Simulation summary

Compound  Symmetry  Case  Method  Remark  Result
Rh3YP  I4mm, tetragonal  neutral P interstitial (P(i)), 25-atom supercell  DFT-r2SCAN  -  largest displacement of a host atom 0.987 Å
TiGaAl  I41/amd  Nb substituting for Ti, 1 in 8  PET-OMat-S (machine-learned potential)  -  substitutional energy 0.42 eV
Nb2MnGe  Ama2, orthorhombic  -  DFT-PBEsol  doubtful  mixing energy relative to Mn3Ge and Nb3Ge in the Pm-3n structure -23.87 meV/atom
Co2RhHf3  P4/mmm, tetragonal  (101) slab, 11.9 Å thin film  DFT-r2SCAN  -  average nearest-neighbor distance 2.653 Å; slab thickness between the outermost nuclei 10.87 Å; minimum interatomic distance 2.529 Å
CoTeS2  R-3m, rhombohedral  neutral Co antisite on the S site (Co(S)), vs. pure elements, 28 atoms/cell  DFT-PBEsol  -  formation enthalpy 2.04 eV
PdPt14W  P4/mmm, tetragonal  neutral Pt vacancy (V(Pt)) (site 4 of 5), vs. pure elements, 32 atoms/cell  optB86b-vdW  doubtful: it includes the strain energy of another functional's geometry  formation enthalpy 1.17 eV
Au2Ni3Sn2  R-3m  neutral Au interstitial, 28-atom cell  r²SCAN+rVV10  -  electronic density of states near the Fermi level (within about 0.4 eV) 0.434 states/eV per atom
InMgBa4  P4/mmm, tetragonal  -  DFT-r2SCAN  -  cell parameter a 4.354 Å; c 15.49 Å; density ρ 3.894 g/cm^3; average nearest-neighbor distance 3.688 Å; mean bond length at the In site for 8-fold coordination 3.641 Å
Sn2Zn3O7  Cmc21, orthorhombic  neutral H interstitial (H(i)), vs. pure elements, 48 atoms/cell  MACE-MPA-0 (machine-learned potential)  -  formation enthalpy -0.31 eV
InGeS3  C2/m, monoclinic  -  HISS  -  conduction-band effective mass 0.31 m_e
MnPt6Ni5  P2/m  -  MACE-MPA-0 (machine-learned potential)  -  lowest zone-centre optic mode frequency (negative when imaginary) 61.77 1/cm
Sr2MgZn  -  (110) film, about 8 Å thick, with Tl for the outermost Mg  DFT-r2SCAN  doubtful  electronic density of states near the Fermi level (within about 0.2 eV) 0.944 states/eV per atom